Crystal & Space group & Case & Functional & Result \\
\hline
Au$_2$NpBr$_6$ & C2/c & 197Au Mössbauer effect & r²SCAN+rVV10 & quadrupole splitting (QS) at the Au site -3.40 mm/s; electric field gradient V$_{zz}$ at Au -31.4 ×10²¹ V/m²; electric field gradient asymmetry η at the gold nucleus 0.37 \\
Ti$_5$Ir$_3$ & P6$_3$/mcm & 193Ir Mössbauer effect & DFT-r2SCAN & quadrupole splitting (QS) at the Ir site 1.28 mm/s; electric field gradient V$_{zz}$ at Ir 8.26 ×10²¹ V/m²; electric field gradient asymmetry η at the iridium nucleus 0.19 \\
Ca2Ir2Sn & Immm & 193Ir Mössbauer spectrum & DFT-r2SCAN & quadrupole splitting (QS) at the Ir site -3.19 mm/s; electric field gradient V$_{zz}$ at Ir -20.7 ×10²¹ V/m²; electric field gradient asymmetry η at the iridium nucleus 0.05 \\
ScIr4Ge2 & P42/mnm & 193Ir Mössbauer spectrum & DFT-r2SCAN & quadrupole splitting (QS) at the Ir site -2.18 mm/s; electric field gradient V$_{zz}$ at Ir -13.7 ×10²¹ V/m²; electric field gradient asymmetry η at the iridium nucleus 0.43 \\
Sr$_2$IrPd$_3$Sn$_4$ & P-4m2 & 193Ir Mössbauer effect & DFT-r2SCAN & quadrupole splitting (QS) at the Ir site -0.58 mm/s; electric field gradient V$_{zz}$ at Ir -3.75 ×10²¹ V/m²; electric field gradient asymmetry η at the iridium nucleus 0.00 \\
C12H20AuN3Se & P-1 & 197Au Mössbauer spectrum & r²SCAN+rVV10 & quadrupole splitting (QS) at the Au site -7.41 mm/s; electric field gradient V$_{zz}$ at Au -69.4 ×10²¹ V/m²; electric field gradient asymmetry η at the gold nucleus 0.19 \\
MgIr$_2$Si$_2$ & I4/mmm & 193Ir Mössbauer effect & DFT-r2SCAN & quadrupole splitting (QS) at the Ir site 0.92 mm/s; electric field gradient V$_{zz}$ at Ir 5.97 ×10²¹ V/m²; electric field gradient asymmetry η at the iridium nucleus 0.00 \\
IrZn2Si & P63/mmc & 193Ir Mössbauer spectrum & DFT-r2SCAN & quadrupole splitting (QS) at the Ir site -0.33 mm/s; electric field gradient V$_{zz}$ at Ir -2.15 ×10²¹ V/m²; electric field gradient asymmetry η at the iridium nucleus 0.00 \\